DFT results

formula  space group  system  theory  remark  result
PbLa<sub>2</sub>Sb<sub>2</sub>Te<sub>2</sub>Se  P4/nmm  (001)-oriented surface, slab: large  BEEF-vdW, on RPBE's structures  relaxed again to a volume 9% larger than its try's  adsorption energy of O by BEEF-vdW 0.38 eV
MgPt<sub>2</sub>Sn<sub>3</sub>  P4<sub>2</sub>/mcm  (111)-oriented surface, slab: large  BEEF-vdW, on RPBE's structures  -  adsorption energy of O by BEEF-vdW 0.21 eV; adsorption energy of CO by BEEF-vdW -0.74 eV; adsorption energy of O less that of CO by BEEF-vdW 0.95 eV
Hf<sub>2</sub>Zr<sub>2</sub>Hg<sub>2</sub>C<sub>3</sub>  P-3m1  (0001)-oriented surface  BEEF-vdW, on RPBE's structures  -  adsorption energy of O by BEEF-vdW 1.56 eV
Co<sub>3</sub>Al<sub>4</sub>  R-3m  (0001)-oriented surface  BEEF-vdW, on RPBE's structures  -  adsorption energy of O by BEEF-vdW -0.76 eV; adsorption energy of N by BEEF-vdW -0.17 eV; adsorption energy of N less that of O by BEEF-vdW 0.59 eV
Ti<sub>2</sub>Ir<sub>3</sub>O<sub>10</sub>  Cmmm  (100)-oriented surface, slab: large  BEEF-vdW, on RPBE's structures  -  adsorption energy of O by BEEF-vdW 3.14 eV; adsorption energy of OOH by BEEF-vdW 3.72 eV; adsorption energy of O less that of OOH by BEEF-vdW -0.58 eV
LiHf<sub>2</sub>ZrSe<sub>6</sub>  P-31m  (0001)-oriented surface, slab: large  BEEF-vdW, on RPBE's structures  -  adsorption energy of O by BEEF-vdW -0.24 eV